Calculated properties

When a surface Hf atom (bonded to 5 O, and to 2 F of the adsorbate; 1.2 Å below the adsorbate-free surface's top heavy atom) beside reacted WF6 (split into F5OW (with O from the slab, on Hf) and F (on Hf)) on bare monoclinic HfO2(001) (coverage 0.95 per nm²) is calculated with r²SCAN ΔSCF on r²SCAN+rVV10 geometries (remark: its lab check passed, but had no case like this; the surface is metastable, as it has a lower form; other products may be lower; less sure for a transition metal in a compound), the XPS chemical shift of Hf 4f7/2 from the substrate component is 0.49 eV, the Hf 4f7/2 XPS shift due to initial-state effects, measured from the substrate's own peak is 0.27 eV and the final-state contribution to the Hf 4f7/2 core-level shift relative to the substrate peak is 0.22 eV.